Simulation summary

Ge replacing Zr (GeZr) in ZrO2 (zirconia) (space group Pca21) was studied in DFT (r2SCAN), where its shortest Ge–O bond length, q = +2 equals 1.84 angstrom, its off-centre displacement of the Ge atom at charge +2 equals 0.39 angstrom, its shortest Ge–O bond length, q = +1 equals 1.90 angstrom, its off-centre displacement of the Ge atom at charge +1 equals 0.34 angstrom, its shortest Ge–O bond length, q = 0 equals 1.87 angstrom and its off-centre displacement of the Ge atom at charge 0 equals 0.25 angstrom.

Ge on Mg's site in MgO (space group Fm-3m) was studied in hybrid DFT (HSE06), where its shortest Ge–O bond length, q = +2 equals 1.93 angstrom and its off-centre displacement of the Ge atom at charge +2 equals 0.01 angstrom.

Within DFT (r2SCAN), Ge on Ce's site in ceria (CeO2) (space group Fm-3m) is found to have a shortest Ge–O bond length, q = +4 of 1.86 angstrom, an off-centre displacement of the Ge atom at charge +4 of 0.75 angstrom, a shortest Ge–O bond length, q = +3 of 1.80 angstrom, an off-centre displacement of the Ge atom at charge +3 of 0.74 angstrom, a shortest Ge–O bond length, q = +2 of 1.82 angstrom and an off-centre displacement of the Ge atom at charge +2 of 0.61 angstrom.

Ge replacing Al (GeAl) in YAG (YAG) (space group Ia-3d) (Wyckoff position 24d, coordinated by 4 O at an average distance of 1.77 Å) was studied in DFT (r2SCAN) (remark: this charge state isn't settled), where its shortest Ge–O bond length, q = 0 equals 1.90 angstrom, its off-centre displacement of the Ge atom at charge 0 equals 0.03 angstrom, its shortest Ge–O bond length, q = -1 equals 2.00 angstrom and its off-centre displacement of the Ge atom at charge -1 equals 0.32 angstrom.

Within DFT (r2SCAN), Ge replacing Sn (GeSn) in inverse spinel zinc orthostannate (space group P4122) is found to have a shortest Ge–O bond length, q = 0 of 1.89 angstrom and an off-centre displacement of the Ge atom at charge 0 of 0.02 angstrom.

Ge replacing Nb (GeNb) in B-niobium pentoxide was studied in DFT (r2SCAN), where its shortest Ge–O bond length, q = +1 equals 1.79 angstrom, its off-centre displacement of the Ge atom at charge +1 equals 0.18 angstrom, its shortest Ge–O bond length, q = 0 equals 1.85 angstrom, its off-centre displacement of the Ge atom at charge 0 equals 0.21 angstrom, its shortest Ge–O bond length, q = -1 equals 1.84 angstrom and its off-centre displacement of the Ge atom at charge -1 equals 0.17 angstrom.

Within DFT (r2SCAN), Ge on Li's site in ferroelectric LiNbO3 (space group R3c) is found to have a shortest Ge–O bond length, q = +3 of 1.88 angstrom and an off-centre displacement of the Ge atom at charge +3 of 0.13 angstrom.

Ge replacing Te (GeTe) in alpha-tellurium dioxide was studied in DFT (r2SCAN), where its shortest Ge–O bond length, q = 0 equals 1.75 angstrom, its off-centre displacement of the Ge atom at charge 0 equals 0.53 angstrom, its shortest Ge–O bond length, q = -2 equals 1.93 angstrom and its off-centre displacement of the Ge atom at charge -2 equals 0.02 angstrom.

Ge replacing In (GeIn) in ZnInGaO4 (indium gallium zinc oxide) (space group R3m) was studied in DD-RSH-CAM, where its shortest Ge–O bond length, q = +1 equals 1.94 angstrom and its off-centre displacement of the Ge atom at charge +1 equals 0.01 angstrom.

Ge replacing Ba (GeBa) in rhombohedral barium titanate was studied in DD-RSH-CAM, where its shortest Ge–O bond length, q = +2 equals 1.80 angstrom, its off-centre displacement of the Ge atom at charge +2 equals 1.12 angstrom, its shortest Ge–O bond length, q = 0 equals 1.98 angstrom and its off-centre displacement of the Ge atom at charge 0 equals 0.80 angstrom.

Within DFT (r2SCAN), Ge replacing W (GeW) in WO3 (tungsten trioxide) (space group P21/c) (remark: this charge state isn't settled) is found to have a shortest Ge–O bond length, q = -3 of 1.81 angstrom and an off-centre displacement of the Ge atom at charge -3 of 0.09 angstrom.

Ge replacing Al (GeAl) in sapphire (alumina) was studied in DFT (r2SCAN), where its shortest Ge–O bond length, q = +1 equals 1.85 angstrom, its off-centre displacement of the Ge atom at charge +1 equals 0.01 angstrom, its shortest Ge–O bond length, q = -2 equals 2.04 angstrom, its off-centre displacement of the Ge atom at charge -2 equals 0.73 angstrom, its shortest Ge–O bond length, q = -3 equals 2.05 angstrom and its off-centre displacement of the Ge atom at charge -3 equals 0.76 angstrom.